DFT results

compound & case & theory & remark & nearest-neighbor distance averaged over all atoms [Å] \\
\hline
(0001) hcp elemental tin surface & film thickness 21.3 Å & r2SCAN & doubtful & 3.283 \\